Calculated properties

[PET-MAD-S 1.6 (machine-learned potential)] Ga4Zn2YCa (Amm2) (remark: without LO-TO splitting): highest-frequency Γ mode without LO–TO splitting = 226 cm^-1
[HSE06@PBE] Hf2MoWO10 (Pm): calculated energy band gap = 2.62 eV
[DFT (PBEsol)] TiLaP2 (R-3m): ΔEf = -1.30 eV/atom
[DFT (PBEsol)] AlScY2N4 (Cmmm): hole effective mass (harmonic mean over directions) = 0.304 m_0, VRH shear modulus G = 120.3 GPa, E_VRH = 294.8 GPa, νH = 0.226, isotropic aggregate VP = 8.144 km s⁻¹
[DFT (PBEsol)] InBa (I4/mmm): volumetric mass density = 5.936 g/cm^3, avg. NN distance rNN = 3.322 angstrom, lattice parameter a = 7.871 angstrom, lattice constant c = 9.109 angstrom, shortest interatomic distance involving In = 3.104 angstrom
[r2SCAN+D3(BJ)] InSeI (P3m1): calculated energy band gap = 1.70 eV
[PET-OMAD-S (machine-learned potential)] Ir6WNb (P-6m2): ΔEf = -0.50 eV/atom
[r2SCAN meta-GGA] AlCo5IrMo (Amm2), biaxial ε∥ = -1%, (100) plane: E(ε) − E(0) = 4.123 meV/atom, mean in-plane stress (negative in compression) = -5.451 GPa